DFT results

When a neutral C atom on Sb's site in InSb(110) surface without adsorbates (surface supercell of 1.80 nm²) is calculated with r2SCAN+rVV10, the mean bond distance from C in the top atomic layer to neighbouring host atoms is 2.19 Å, the d_mean of the C–host bonds, C in the 2nd atomic layer is 2.24 Å, the avg. C-host bond length (C in atomic layer 3) is 2.25 Å, the average bond length between C and its host neighbors in the fourth atomic layer is 2.24 Å and the mean bond length ⟨d(C–host)⟩ for C at a site in the 6th atomic layer is 2.25 Å.

We ran r2SCAN+rVV10 on a neutral C atom on As's site in clean InAs(001)-β2(2×4) (surface supercell of 2.96 nm²) (remark: a carrier lies partly on the slab's underside) and found that its mean bond distance from C in the top atomic layer to neighbouring host atoms is 2.09 Å, its mean length of the C atom's bonds to the host (in the third atomic layer (a fourfold site)) is 2.21 Å, its mean length of the C atom's bonds to the host (in the third atomic layer (a threefold site next to one anion)) is 2.09 Å, its mean host–C bond length, layer 5 is 2.21 Å and its mean length of the C atom's bonds to the host (in the seventh atomic layer) is 2.22 Å.